DFT results

1. thorium germanate (P-43m): r²SCAN formation energy -2.7 eV/atom
2. germanium dibromide (P-3m1): r²SCAN+D4 formation energy -0.5 eV/atom
3. AuCu3-type ThSn3 (Pm-3m), no spin: r²SCAN+rVV10 formation energy -0.5 eV/atom
4. MoO₂Cl₂·H₂O (P2₁/m): r²SCAN formation energy -1.4 eV/atom; vs observed: MoO2Cl2(H2O) (phase not stated): formation enthalpy = -245.4 kcal/mol (298 K)
5. Be₄CuSc (P6₂22): r²SCAN formation energy -0.2 eV/atom
6. KNi2Te2 (I4/mmm): r²SCAN+rVV10 formation energy -0.5 eV/atom
7. MgPdAl2 (Cmcm): r²SCAN formation energy -0.5 eV/atom
8. K2BeTiO4 (I-4): r²SCAN formation energy -2.7 eV/atom